DFT results

optB86b-vdW predicts that a bilayer of GaSe-type Ga2SeTe (Se-Ga-Ga-Te from the bottom) on SnSe2 in AbC AccA stacking (sites lettered from the bottom, anions in capitals, strained to a common lattice) (remark: not checked against measurements; rough, as the gap is nearly or fully closed) has a valence band edge referenced to the upper vacuum level of -5.036 eV and an energy of the conduction band bottom with the top-side vacuum level set to zero of -4.980 eV.
r2SCAN+rVV10//rev-vdW-DF2 predicts that the surface reaction CH3CCC_ads → CH2CCC_ads + H_ads on CoSi2(110), Co/Si termination (remark: the same calculation in rev-vdW-DF2 missed its lab check) has a forward activation barrier from the adsorbed reactant of 0.65 eV.
r2SCAN+rVV10 gives one N2 molecule in amorphous La2Si2O7 (remark: not checked against measurements; a learned potential made the glass; in some cells a lower site may be missing) a solution energy at the most stable site (relative to the free gas, negative if bound, median of 5 cells) of 0.25 eV and a ZPE-corrected solution energy at the most stable site (relative to the free gas, negative if bound, median of 5 cells) of 0.30 eV.
DD-r2SCAN predicts that substitutional As on the Zr site in monoclinic zirconia (net spin 0 μB at charge +1 and 1 μB at charge 0) (remark: one charge is never the lowest (negative U); the host also self-traps holes; such values missed their lab check) has a vertical photoluminescence energy for hole capture at charge 0 of 1.04 eV and a vertical absorption energy for exciting a valence band electron to the defect at charge +1 of 5.41 eV.